First-principles data

## ZrTiN2 (R-3m), (11-20) surface, 9.3 Å film
LDA results
remark: doubtful
density of states within about 0.2 eV of the Fermi level: 0.348 states/eV per atom

## AgCuZn$_2$(1 1 0) slab (#123), 8.5 Å film
WC results
remark: doubtful
density of states within about 0.2 eV of the Fermi level: 0.295 states/eV per atom

## ScSi$_4$Zr$_3$(1 0 0) slab (#44), 9.5 Å film
rVV10 results
density of states within about 0.2 eV of the Fermi level: 0.722 states/eV per atom

## GePdTi(10$\bar{1}$0) slab (#189), 15.1 Å film
PBEsol results
density of states within about 0.2 eV of the Fermi level: 0.752 states/eV per atom

## CdLi$_3$(1 1 0) slab (#225), 11.6 Å film
PBE results
density of states within about 0.2 eV of the Fermi level: 0.491 states/eV per atom

## TiW4 (C2/m), (100) surface, 19.2 Å film
PBE results
density of states within about 0.2 eV of the Fermi level: 0.737 states/eV per atom

## HfZrNbN3 (P3m1)
PBE results
density of states within about 0.2 eV of the Fermi level: 0.367 states/eV per atom

## Al$_2$GeI$_2$Pb (#156), free-standing 2D crystal, 2 layers
PBE+D3(BJ) results
density of states within about 0.2 eV of the Fermi level: 0.340 states/eV per atom

## white tin (Sn), (1 1 0) surface plane, 10.5 Å film
r2SCAN results
density of states within about 0.2 eV of the Fermi level: 0.505 states/eV per atom

## NbO$_4$V(1 0 0) slab (#119), 7.7 Å film
PBEsol results
density of states within about 0.2 eV of the Fermi level: 0.525 states/eV per atom
spin polarisation near the Fermi level: 86.55 %
largest spin moment on one atom: 1.732 μB

## ordered Zr$_{0.2}$Ti$_{0.8}$N(0 0 1) slab (#87), 8.6 Å film
PBE results
density of states within about 0.2 eV of the Fermi level: 0.466 states/eV per atom

## CGeSiSn (#156)
PBE results
density of states within about 0.2 eV of the Fermi level: 0.059 states/eV per atom

## Pt, film, in (111) orientation,, about 9 Å thick
rSCAN results
density of states within about 0.2 eV of the Fermi level: 1.812 states/eV per atom

## Al$_2$CNTi$_2$(0 1 0) slab (#44), 6.2 Å film
PBEsol results
density of states within about 0.2 eV of the Fermi level: 0.627 states/eV per atom

## CrFe4 (C2/m), (100) surface, 5.7 Å film
PBE results
remark: doubtful
density of states within about 0.2 eV of the Fermi level: 1.095 states/eV per atom
spin polarisation near the Fermi level: -31.85 %
largest spin moment on one atom: 2.647 μB

## PdBiSb (P-1)
WC results
density of states within about 0.2 eV of the Fermi level: 0.414 states/eV per atom

## NbSe$_2$ (#194), free-standing 2D crystal, 2 layers
PBE+D3(BJ) results
density of states within about 0.2 eV of the Fermi level: 0.890 states/eV per atom

## MoReS$_4$ (#12), free-standing 2D crystal, 2 layers
PBE results
density of states within about 0.2 eV of the Fermi level: 0.465 states/eV per atom

## Cu$_2$Th, film, in (10$\bar{1}$1) orientation,, about 10 Å thick, with Zn for the outermost Cu
PBEsol results
density of states within about 0.2 eV of the Fermi level: 0.774 states/eV per atom

## ordered Zr$_{0.5}$Ti$_{0.5}$C(11$\bar{2}$0) slab (#166), 9.6 Å film
PBE results
density of states within about 0.2 eV of the Fermi level: 0.330 states/eV per atom

## Fe$_3$Mn$_2$(0 1 0) slab (#69), 5.9 Å film
PBEsol results
remark: doubtful
density of states within about 0.2 eV of the Fermi level: 1.476 states/eV per atom
spin polarisation near the Fermi level: 10.07 %
largest spin moment on one atom: 2.307 μB

## NiPtRu$_2$(1 1 0) slab (#99), 7.6 Å film
WC results
density of states within about 0.2 eV of the Fermi level: 1.354 states/eV per atom

## CoAuGeSi (Pmn21), (100) surface, 7.1 Å film
PBEsol results
density of states within about 0.2 eV of the Fermi level: 0.502 states/eV per atom

## L12 FeNi$_3$
PBEsol results
density of states within about 0.2 eV of the Fermi level: 0.757 states/eV per atom
mean Fermi velocity: 2.875 10⁵ m/s
spin polarisation near the Fermi level: -58.88 %
largest spin moment on one atom: 2.828 μB
measured: ordered moment 3 μB (for Fe, ordered alloy, approximate value, neutron scattering)